DFT results

Compound & Space group & Case & Functional & Surface formation energy [J m-2] \\
\hline
Ba$_{11}$Sr$_4$YO$_{16}$(100) & I4/mmm, No. 139 & - & DFT (r2SCAN) & 0.39 \\
GdZnIn(10$\bar{1}$3) & P6$_3$/mmc, No. 194 & - & DFT (r2SCAN) & 1.08 \\
Eu$_2$H$_5$(100) & I4$_1$/amd, No. 141 & - & DFT (r2SCAN) & 0.63 \\
ScIrAl$_5$(113) & P4/mmm, No. 123 & - & DFT (r2SCAN) & 1.63 \\
BaNd$_2$CuO$_5$(101) & P4/mbm, No. 127 & - & DFT (r2SCAN) & 1.10 \\
ErNiIr(001) & Imma, No. 74 & spin-unpolarized & DFT (r2SCAN) & 1.90 \\
Ti$_6$ZnSb(210) & Pm$\bar{3}$, No. 200 & - & DFT (r2SCAN) & 1.70 \\
MgAg2Zn & Fm-3m & (111) surface & r2SCAN+rVV10 & 1.33 \\
Cu$_3$SbTe$_4$(102) & I$\bar{4}$2m, No. 121 & - & r2SCAN+rVV10 & 0.42 \\
KFeF4 & Cmcm & (010) surface & r2SCAN+U & 0.30 \\
LSO (Lu$_2$SiO$_5$) & - & (110) slab & DFT (r2SCAN) & 1.39 \\
Fe$_4$Zn$_5$(310) & I4/mmm, No. 139 & - & DFT (r2SCAN) & 1.71 \\